First-principles data

## oxygen vacancy near the interface of a HfO2/SiO2 bilayer on (001)-oriented Si0.75Ge0.25 strained to the lattice parameter of Si, 2.6 Å into the amorphous SiO2 from interface 1, the upper (001) face of Si0.75Ge0.25 against SiO2, total charge 0, reaction: among the atoms of Si-Si + a free H atom, a step that breaks Si-H and forms Si-Si and Si-H
HSE06 results
remark: one path at one site in one model; not checked against measurements
final-state energy referenced to the neutral site and a free hydrogen atom: -2.66 eV

## O-vacancy defect near the interface between SiO2 and Si(001), 5.9 Å into the amorphous SiO2 from interface 1, total charge 0, reaction: Si-Si + a free H atom → Si• + H-Si, or a bridge of H
LC-ωPBE results
remark: one path at one site in one model; an end point may not be fully relaxed; may include a change elsewhere in the stack; not checked against measurements
final-state energy referenced to the neutral site and a free hydrogen atom: -0.77 eV